Calculated properties

Within r2SCAN meta-GGA, a Va_O center in cubic Sc2O3 (q = 0) (remark: such values missed their lab check, which had only other elements) is found to have an initial-state Sc 2p binding-energy shift from the perfect crystal (one atom 2.1 Å from the defect's centre, the lower in value of 2 sorts there) of -0.18 eV, an initial-state Sc 2p binding-energy shift from the perfect crystal (one atom 2.1 Å from the defect's centre, the higher in value of 2 sorts there) of -0.09 eV and an initial-state Sc 2p binding-energy shift from the perfect crystal (mean over 2 atoms 2.2 Å from the defect's centre) of -0.32 eV.